[DFT-r2SCAN] InGa3NSb3 (space group Cm): average of the 5 shortest interatomic distances from the N site = 2.436 angstrom